DFT results

4H-SiC, beryllium–magnesium complex (Be_Si–Mg_Si), 4H polytype, charge 0, spin 1, on the hexagonal site of Si and the hexagonal site of Si, about C1 symmetry, nucleus: C with 3 Si at 1.85 to 1.87 Å and 1 Mg at 2.13 Å, with the most spin, mean of 2 alike by r2SCAN on HSE06 geometries (remark: may be spin-contaminated; in a test radical the isotropic part was over 25% off the all-electron value) -> isotropic HFCC for ¹³C 32.1 MHz, ¹³C anisotropic hyperfine parameter b (A∥ = a + 2b) 20.8 MHz